Computed values

Be2TeSe (I-42d); DFT-r2SCAN (remark: signs depend on the cell's orientation); lattice contribution to the linear electro-optic coefficient r63: -0.82 pm/V; lattice contribution to the linear electro-optic coefficient r41: -0.80 pm/V
Pd4Ti3Sb4 (I-42m); DFT-r2SCAN (remark: signs depend on the cell's orientation); lattice contribution to the linear electro-optic coefficient r63: -0.52 pm/V; lattice contribution to the linear electro-optic coefficient r41: -0.48 pm/V
Al3CuAs2Se2 (P-4m2); DFT-r2SCAN (remark: signs depend on the cell's orientation); lattice contribution to the linear electro-optic coefficient r51: 0.04 pm/V; lattice contribution to the linear electro-optic coefficient r13: 0.33 pm/V
Ga2MgGeN4 (I-42m); DFT-r2SCAN (remark: signs depend on the cell's orientation); lattice contribution to the linear electro-optic coefficient r41: -0.69 pm/V; lattice contribution to the linear electro-optic coefficient r63: -0.76 pm/V
Al2MgSiN4 (I-42m); DFT-r2SCAN (remark: signs depend on the cell's orientation); lattice contribution to the linear electro-optic coefficient r63: -0.87 pm/V; lattice contribution to the linear electro-optic coefficient r41: -0.65 pm/V
Si2CN4 (Aea2); DFT-r2SCAN (remark: signs depend on the cell's orientation); lattice contribution to the linear electro-optic coefficient r51: 0.02 pm/V; lattice contribution to the linear electro-optic coefficient r13: 0.14 pm/V